Ca2HgP2 (space group I4/mmm, #139) by r²SCAN => volume 27.4 Å³ per atom
MgZn5S3Se3 (space group P3m1, #156), +1.2% (0001) biaxial strain by MACE-MPA-0 (machine-learned potential) => volume 22.9 Å³ per atom